{"formula": "Ba9Sr2Ca", "sg": "P4/mmm", "xc": "r2SCAN meta-GGA", "net magnetization [Bohr magnetons per atom]": 0.1}
{"formula": "AgZnAl", "sg": "P3m1", "xc": "r2SCAN meta-GGA", "plasma energy ħω_p [eV]": 6.39, "Fermi velocity vF (rms) [×10⁵ m/s]": 10.0, "bulk resistivity × electron mean free path [×10⁻¹⁶ Ω m²]": 13.2, "minimum plasma frequency [eV]": 6.00, "plasma frequency along the direction where it is highest [eV]": 6.57, "best-axis ρλ [×10⁻¹⁶ Ω m²]": 12.2}
{"formula": "YCu3Se3", "sg": "R-3", "xc": "r2SCAN meta-GGA", "energy offset between the first and second valence bands [eV]": 0.00}
{"formula": "HfTi2B6", "sg": "P6/mmm", "xc": "r2SCAN meta-GGA", "Hf 5d PDOS per atom integrated over occupied states": 3.1, "band center ε_5d − EF of occupied Hf states [eV]": -4.46, "Ti 3d PDOS per atom integrated over occupied states": 2.8, "band center ε_3d − EF of occupied Ti states [eV]": -3.19, "B 2p PDOS per atom integrated over occupied states": 2.6, "band center ε_2p − EF of occupied B states [eV]": -5.29}
{"formula": "TaICl3", "sg": "Immm", "xc": "HSE06 hybrid DFT", "computed direct gap Eg^dir [eV]": 2.15, "computed electronic band gap Eg with SOC included [eV]": 2.06, "computed direct band gap with SOC [eV]": 2.07}
{"formula": "TlFe(PO4)2", "sg": "I-4m2", "xc": "r2SCAN+U", "in-plane electron effective mass m*ab [m0]": 25, "electron mass parallel to the c-axis [m0]": 9.2}
{"formula": "ordered CuGa0.5Al0.5Te2", "sg": "I-4", "xc": "r2SCAN+rVV10", "electron effective mass [m0]": 0.26}
{"formula": "Ru2RhGa3", "sg": "Cmmm", "xc": "r2SCAN meta-GGA", "Im ε_inter at ħω = 3 eV": 11, "Im ε_inter at ħω = 5 eV": 5.8}